Computed values

| crystal | symmetry | case | method | result |
|---|---|---|---|---|
| Pd5Sn | Pmmn | on the lattice of Pd5Al | revTPSS | density of states within about 0.4 eV of the Fermi level 0.695 states/eV per atom |
| WIr2Co | I4/mmm | spins up-down-up-down | LDA | density of states within about 0.4 eV of the Fermi level 1.049 states/eV per atom; largest spin moment on one atom 0.007 μB; energy relative to the parallel start 24.40 meV per Co atom |
| C10H8Cl2AgI2N2 | P-1 | -3.6% biaxial strain in the (001) plane, other dimensions held | LDA | density of states within about 0.4 eV of the Fermi level 0.110 states/eV per atom |
| ScRhSi | Pnma | - | v2-sregTM | density of states within about 0.4 eV of the Fermi level 0.470 states/eV per atom |